DFT results

tetragonal Nb2Ni in I4/mcm, #140, +2.4% (100) biaxial strain, out-of-plane dimension fixed / DFT-PBEsol / lowest zone-center optical phonon frequency (negative if imaginary): 82.52 cm⁻¹